orthorhombic Ni$_3$Sb(100) surface, no spin / r2SCAN meta-GGA / surface energy per unit area: 1.30 J/m²
Ba$_2$Pd(AsO$_4$)$_2$ (space group C2/m, monoclinic) / r2SCAN meta-GGA / B$_0$: 57 GPa
Ta$_3$S$_4$ (space group P6$_3$/m, hexagonal) / r²SCAN+rVV10 / calculated E$_{gap}$: 0.00 eV
AgAl3As2Te2 (space group P-4m2) / Meep, on r²SCAN with the gap of HSE06 / flat-lens zone efficiency at λ = 365 nm: 18.8 %
ilmenite-type lithium metaarsenate / r2SCAN meta-GGA / lattice thermal conductivity along the a axis at 300 K from the Boltzmann transport equation with r2SCAN: 28.55 W/(m·K) / component of the lattice thermal conductivity tensor along b at 300 K (DFT-r2SCAN, BTE): 28.55 W/(m·K) / lattice thermal conductivity along the c axis at 300 K (BTE, r2SCAN): 7.30 W/(m·K) / mean free path above which phonons carry half of the heat at 300 K (Boltzmann transport, r²SCAN): 56.1 nm / average LTC at 300 K excluding isotope scattering, from r2SCAN Boltzmann transport calculations: 21.58 W/(m·K) / four-phonon scattering rate of heat-carrying phonons normalized to their total rate at 300 K (Boltzmann equation, r2SCAN functional): 6.3 %
calcite-type GaBO3 (space group R-3c) / HSE06 hybrid DFT / lattice thermal conductivity along the a axis at 300 K from the Boltzmann transport equation with HSE06: 15.54 W/(m·K) / lattice thermal conductivity along the b axis at 300 K from the Boltzmann transport equation with HSE06: 15.54 W/(m·K) / κ$_L$,c (300 K, BTE, HSE06): 15.87 W/(m·K) / Λ$_{50}$ at 300 K (phonon BTE, HSE06): 35.4 nm / mean lattice contribution to the thermal conductivity at 300 K with all elements monoisotopic (Boltzmann equation, HSE06): 15.94 W/(m·K) / proportion of heat-carrying phonon scattering due to 4-phonon interactions at 300 K (Peierls-Boltzmann equation, HSE06 hybrid functional): 3.0 %
Mg4CdTe5 (space group P3m1) / r²SCAN+rVV10 / mass density: 4.18 g/cm3 / E$_{compound}$ − E$_{competing}$ phases: 2 meV per atom / cohesive energy (E$_{coh}$): 3.02 eV per atom
ZrSiO4 (space group I41/amd) / PBE0 / high-frequency dielectric constant ε$_∞$: 3.67 / lowest optical phonon frequency ω$_{opt}$(Γ): 146 1/cm / highest zone-centre phonon wavenumber with the longitudinal-optical (LO) correction: 1111 1/cm [experimental value: electronic permittivity = 3.84 (zircon, above 10^12 Hz)]
SiSe (silicon monoselenide) (space group Pnma, orthorhombic) / HSE06 hybrid DFT / calculated minimum direct band gap: 0.84 eV
GdTa3O9 (space group P21/m) / r2SCAN meta-GGA / shear modulus G: 93 GPa / Young's modulus: 230 GPa
Ti$_3$Si$_2$ (space group P4/mbm, tetragonal) / r2SCAN meta-GGA / lowest principal value of ρ$_e$-ph at 300 K from the r2SCAN functional: 21.26 μΩ-cm
Ta$_5$Ga$_2$C$_3$ (space group R$\bar{3}$m, rhombohedral) / r²SCAN, at 300 K with vibrations / r2SCAN volume at 300 K including vibrational effects: 13.64 Å³ per atom